Computed values

compound, system, method, remark, result
one N atom on free-standing graphene with a divacancy rebuilt as three pentagons and three heptagons, at the point of landing, r²SCAN+rVV10, -, harmonic frequency of the adsorbate's highest mode (frozen substrate) 1287 cm^-1; 2nd highest harmonic wavenumber of the guest with the sheet frozen 864 cm^-1; 3rd highest harmonic wavenumber of the guest with the sheet frozen 413 cm^-1
"one CO molecule on suspended single-layer hexagonal BN containing an 16-atom vacancy of four rings fused as in pyrene, with 10 edge atoms each passivated by a single H", "saddle-point configuration for permeation, upper denotes one of the optimized defect's two different faces", r²SCAN+rVV10, within the noise, "2nd highest harmonic wavenumber of the guest with the sheet frozen 50 cm^-1; 3rd highest harmonic wavenumber of the guest with the sheet frozen 43 cm^-1; harmonic vibrational wavenumber ν̃ of the guest, 4th highest mode, host atoms frozen 18 cm^-1; harmonic wavenumber of the guest with the sheet held still (5th highest mode, negative if imaginary) -36 cm-1; magnitude of the imaginary frequency along the path for a fixed sheet 73 cm^-1"
one O atom on free-standing monolayer h-BN with a 21.8° tilt grain boundary of pentagons and heptagons containing B–B bonds, "saddle-point configuration for permeation, upper denotes one of the optimized defect's two different faces", r²SCAN+rVV10, bonds of the sheet break open, harmonic frequency of the adsorbate's highest mode (frozen substrate) 1269 cm^-1; 2nd highest harmonic wavenumber of the guest with the sheet frozen 780 cm^-1
one Si atom on free-standing monolayer h-BN with a 21.8° tilt grain boundary of pentagons and heptagons containing B–B bonds, "saddle-point configuration for permeation, upper denotes one of the optimized defect's two different faces", r²SCAN+rVV10, bonds of the sheet break open, harmonic frequency of the adsorbate's highest mode (frozen substrate) 635 cm^-1; 2nd highest harmonic wavenumber of the guest with the sheet frozen 543 cm^-1; 3rd highest harmonic wavenumber of the guest with the sheet frozen 141 cm^-1